DFT results

[HSE06 hybrid DFT] α-Al2O3, fluorine on the oxygen site neighboring chlorine on the oxygen site (F_{O}–Cl_{O}), most favourable atomic arrangement for each defect charge (remark: not checked against measurements): formation energy relative to the unstrained crystal at -1.5% hydrostatic volume strain, defect charge 0 = 451 meV, formation energy relative to the unstrained crystal at +1.5% hydrostatic volume strain, defect charge 0 = -449 meV, E_form(ε_biax = -2%) − E_form(ε_biax = 0), (001) plane, q = 0 = 1085 meV, E_form(ε_biax = +2%) − E_form(ε_biax = 0), (001) plane, q = 0 = -1126 meV, formation energy at -1% strain under [100] uniaxial stress relative to the unstrained crystal, charge state 0, energetically most favourable orientation = 128 meV, formation energy at +1% strain under [100] uniaxial stress relative to the unstrained crystal, charge state 0, energetically most favourable orientation = -268 meV
[HSE06 hybrid DFT] 4H-SiC, carbon vacancy neighboring vanadium on the silicon site, most favourable atomic arrangement for each defect charge (remark: the spin is unsure; not checked against measurements): formation energy relative to the unstrained crystal at -1.5% hydrostatic volume strain, defect charge 0 = -24 meV, formation energy relative to the unstrained crystal at +1.5% hydrostatic volume strain, defect charge 0 = 12 meV, E_form(ε_biax = -2%) − E_form(ε_biax = 0), (001) plane, q = 0 = 83 meV, E_form(ε_biax = +2%) − E_form(ε_biax = 0), (001) plane, q = 0 = -223 meV, formation energy at -1% strain under [100] uniaxial stress relative to the unstrained crystal, charge state 0, energetically most favourable orientation = -52 meV, formation energy at +1% strain under [100] uniaxial stress relative to the unstrained crystal, charge state 0, energetically most favourable orientation = -89 meV
[HSE06 hybrid DFT] alpha-quartz SiO2 in P3221, zirconium on the silicon site neighboring hafnium on the silicon site (Zr_{Si}–Hf_{Si}), most favourable atomic arrangement for each defect charge (remark: the pair may not be bound; not checked against measurements): formation energy relative to the unstrained crystal at -1.5% hydrostatic volume strain, defect charge 0 = 132 meV, formation energy relative to the unstrained crystal at +1.5% hydrostatic volume strain, defect charge 0 = -124 meV, E_form(ε_biax = -2%) − E_form(ε_biax = 0), (001) plane, q = 0 = 348 meV, E_form(ε_biax = +2%) − E_form(ε_biax = 0), (001) plane, q = 0 = -321 meV, formation energy at -1% strain under [100] uniaxial stress relative to the unstrained crystal, charge state 0, energetically most favourable orientation = 53 meV, formation energy at +1% strain under [100] uniaxial stress relative to the unstrained crystal, charge state 0, energetically most favourable orientation = -122 meV
[HSE06 hybrid DFT] hafnon (HfSiO4), titanium on the hafnium site neighboring fluorine on the oxygen site (Ti_{Hf}–F_{O}), most favourable atomic arrangement for each defect charge (remark: the supercell may bias an open shell's anisotropy; not checked against measurements): change in defect formation energy at -1.5% volumetric strain under hydrostatic deformation, charge state -1, Fermi level at the VBM = 124 meV, change in defect formation energy at +1.5% volumetric strain under hydrostatic deformation, charge state -1, Fermi level at the VBM = -139 meV, E_form(ε_biax = -2%) − E_form(ε_biax = 0), (001) plane, q = -1, EF = EV = 211 meV, E_form(ε_biax = +2%) − E_form(ε_biax = 0), (001) plane, q = -1, EF = EV = -297 meV, formation energy at -1% strain under [100] uniaxial stress relative to the unstrained crystal, charge state -1, energetically most favourable orientation, Fermi level at the valence band maximum = 21 meV, formation energy at +1% strain under [100] uniaxial stress relative to the unstrained crystal, charge state -1, energetically most favourable orientation, Fermi level at the valence band maximum = -101 meV
[HSE06 hybrid DFT] sinoite (Si2N2O), phosphorus on the silicon site neighboring fluorine on the oxygen site (P_{Si}–F_{O}), most favourable atomic arrangement for each defect charge (remark: not checked against measurements): formation energy relative to the unstrained crystal at -1.5% hydrostatic volume strain, defect charge 0 = 112 meV, formation energy relative to the unstrained crystal at +1.5% hydrostatic volume strain, defect charge 0 = -106 meV, E_form(ε_biax = -2%) − E_form(ε_biax = 0), (001) plane, q = 0 = 319 meV, E_form(ε_biax = +2%) − E_form(ε_biax = 0), (001) plane, q = 0 = -339 meV, strain-induced shift in formation energy for charge state q = 0, uniaxial stress along [100], ε = -1% = 36 meV, strain-induced shift in formation energy for charge state q = 0, uniaxial stress along [100], ε = +1% = -48 meV
[HSE06 hybrid DFT] wurtzite GaN in P63mc, Ir on Ga's site, in its lowest form at each charge (remark: a doubtful electronic state; not checked against measurements): change in defect formation energy at -1.5% volumetric strain under hydrostatic deformation, charge state +1, Fermi level at the VBM = 73 meV, change in defect formation energy at +1.5% volumetric strain under hydrostatic deformation, charge state +1, Fermi level at the VBM = -70 meV, E_form(ε_biax = +2%) − E_form(ε_biax = 0), (001) plane, q = +1, EF = EV = -173 meV, formation energy at -1% strain under [100] uniaxial stress relative to the unstrained crystal, charge state +1, energetically most favourable orientation, Fermi level at the valence band maximum = 46 meV, formation energy at +1% strain under [100] uniaxial stress relative to the unstrained crystal, charge state +1, energetically most favourable orientation, Fermi level at the valence band maximum = -59 meV
[HSE06 hybrid DFT] monoclinic HfO2, titanium on the hafnium site neighboring lutetium on the hafnium site (Ti_{Hf}–Lu_{Hf}), most favourable atomic arrangement for each defect charge (remark: the supercell may bias an open shell's anisotropy; not checked against measurements): formation energy relative to the unstrained crystal at -1.5% hydrostatic volume strain, defect charge 0 = -3 meV, formation energy relative to the unstrained crystal at +1.5% hydrostatic volume strain, defect charge 0 = -5 meV, E_form(ε_biax = -2%) − E_form(ε_biax = 0), (001) plane, q = 0 = 21 meV, E_form(ε_biax = +2%) − E_form(ε_biax = 0), (001) plane, q = 0 = -64 meV, strain-induced shift in formation energy for charge state q = 0, uniaxial stress along [100], ε = -1% = 19 meV, strain-induced shift in formation energy for charge state q = 0, uniaxial stress along [100], ε = +1% = -24 meV
[HSE06 hybrid DFT] cubic In2O3, indium vacancy neighboring magnesium on the indium site (V_{In}–Mg_{In}), most favourable atomic arrangement for each defect charge (remark: the pair may not be bound; the supercell may bias an open shell's anisotropy; not checked against measurements): change in defect formation energy at -1.5% volumetric strain under hydrostatic deformation, charge state -3, Fermi level at the VBM = 78 meV, change in defect formation energy at +1.5% volumetric strain under hydrostatic deformation, charge state -3, Fermi level at the VBM = -102 meV, E_f(ε) − E_f(0) for charge state q = -3 with EF at the VBM, biaxial strain ε = -2% in the (001) plane, most favorable orientation = -108 meV, formation energy at -1% strain under [110] uniaxial stress relative to the unstrained crystal, charge state -3, energetically most favourable orientation, Fermi level at the valence band maximum = -30 meV, formation energy at +1% strain under [110] uniaxial stress relative to the unstrained crystal, charge state -3, energetically most favourable orientation, Fermi level at the valence band maximum = -63 meV